formula, system, theory, result
gas-phase TaH3Cl2···BH3 adduct formed prior to ligand exchange to TaH4Cl and BH2Cl, calculated as a singlet, ωB97X-D3(BJ), Ta–Cl separation for the bond that undergoes scission in the reaction 2.29 angstrom; Mayer bond order of the reaction's scissile Ta–Cl bond 1.16; B–H separation for the bond that undergoes scission in the reaction 1.27 angstrom; Mayer bond order of the reaction's scissile B–H bond 0.63; r(Ta–H) for the bond made in the reaction 2.01 angstrom; Mayer bond index of the Ta-H bond that the reaction creates 0.31
pre-reactive complex in the gas-phase insertion reaction of Ta(CH3)3Cl2 with SiF2 to give Ta(SiClF2)(CH3)3Cl, calculated as a singlet, ωB97X-D3(BJ), Ta–Cl separation for the bond that undergoes scission in the reaction 2.39 angstrom; Mayer bond order of the reaction's scissile Ta–Cl bond 0.90; r(Ta–Si) for the bond made in the reaction 3.83 angstrom; Mayer bond index of the Ta-Si bond that the reaction creates 0.03; r(Si–Cl) for the bond made in the reaction 2.79 angstrom; Mayer bond index of the Si-Cl bond that the reaction creates 0.23